With r2SCAN+rVV10, we obtain for Co3In2P4 in P-4m2 an average volume per atom of 18 Å³ per atom. Calculations on triclinic Na<sub>4</sub>FeOsW<sub>2</sub>O<sub>12</sub> in #2 with r2SCAN+U yield a magnetic moment per atom of 0.0 μB/atom. With r2SCAN+U, we obtain for orthorhombic NiPd<sub>2</sub>F<sub>6</sub> in #60 a ρ of 5.56 g/cm3. Calculations on monoclinic CrNiC in #7 with DFT-r2SCAN yield a calculated VBM–CBM gap of 0.0 eV. With SCAN, we obtain for orthorhombic Na<sub>3</sub>AlAs<sub>2</sub> in #72 a calculated VBM–CBM gap of 1.4 eV. With r2SCAN+rVV10, we obtain for orthorhombic RhGaSb<sub>2</sub> in #64 (spin polarization neglected) a heat of formation of -0.2 eV atom⁻¹. With r2SCAN+DMFT at 600 K, we obtain for NbO in Pm-3m (double counting: following, bands: r2scan, kelvin: 600) a magnetic-ion character at the poorer band edge in DMFT, set to 0 if gapless or if a wide band determines the gap of 0.00 % and a DMFT quasiparticle weight Z of 0.90. With DFT-r2SCAN, we obtain for Tb4FeNi3C3 in Ama2 (remark: 4f moments left out) a maximum magnetic moment on an individual atom of 1.66 μB, a magnetisation μ<sub>0M</sub> of 0.00 T, an abs(P(E<sub>F</sub>)) of 0.00 % and an energy gain of the FM state over the most stable alternative spin configuration of -15 meV per magnetic atom. Calculations on monoclinic AuGaZrO<sub>4</sub> in #12 with DFT-r2SCAN yield a heat of formation of -2.3 eV atom⁻¹. With r2SCAN+U, we obtain for monoclinic CrV<sub>3</sub>O<sub>8</sub> in #5 an average volume per atom of 10 Å³ per atom. Calculations on tetragonal TiRh<sub>4</sub>Al<sub>3</sub> in #123 with derived from r2SCAN and from the RPA on formation and cohesion (on r2SCAN's orbitals) yield a −ΔH<sub>f</sub> per unit volume (RPA) of 12.26 kJ/cm³. Calculations on monoclinic Ba<sub>4</sub>Ni<sub>2</sub>O<sub>7</sub> in #12 with DFT-r2SCAN yield a heat of formation of -2.2 eV atom⁻¹. With DFT-r2SCAN, we obtain for CuV8O20 in P2/m a ρ of 3.66 g/cm3, a formation energy with respect to competing phases of 31 meV per atom, an E<sub>coh</sub> per atom of 5.76 eV atom⁻¹ and an electronic DOS g(E<sub>F</sub>) of 0.23 per eV per atom. With DFT-HSE06, we obtain for tetragonal Cs<sub>4</sub>Ag<sub>2</sub>Ca<sub>2</sub>F<sub>11</sub> in #99 a calculated VBM–CBM gap of 1.9 eV. Calculations on perovskite CaTcO<sub>3</sub> with DFT-r2SCAN yield a maximal altermagnetic spin-splitting energy of 0.20 eV, a mean altermagnetic spin-splitting energy ⟨ΔE⟩ of 0.025 eV and an energy of the lowest non-altermagnetic order relative to the lowest altermagnetic order of 26.4 meV per magnetic atom. With r2SCAN+rVV10, we obtain for monoclinic Ag<sub>3</sub>ScZrTe<sub>5</sub> in #12 a ρ of 6.89 g/cm3, a formation energy with respect to competing phases of 106 meV per atom and an E<sub>coh</sub> per atom of 3.83 eV atom⁻¹.